According to rev-vdW-DF2, TeBr2 (P2_1/c) has a calculated electronic band gap of 0.69 eV.
According to r2SCAN+rVV10, AlKF4 (P4/mbm) has a calculated electronic band gap of 8.20 eV.